DFT results

| Crystal | Case | Method | Shortest bond length between an Zr atom of the adsorbate and an Ni atom of the surface [angstrom] | Shortest bond length between an Cl atom of the adsorbate and an Ni atom of the surface [angstrom] | Largest change in Zr-Cl bond length on adsorption [angstrom] |
|---|---|---|---|---|---|
| ZrCl4 adsorbate on the clean (100) surface of nickel | 1.04 intact molecules per nm² | r²SCAN+rVV10 | 2.18 | 2.37 | 0.251 |